{"formula": "ordered Ba0.75Ca0.25Se", "sg": "Pm-3m, no. 221", "xc": "GW (G0W0@r2SCAN)", "computed band gap [eV]": 3.44}
{"formula": "TaHf3C2N2", "sg": "Cmmm, no. 65", "xc": "HSE06", "D(E) averaged from about 0.2 eV below to about 0.2 eV above E_F [states/eV per atom]": 0.225}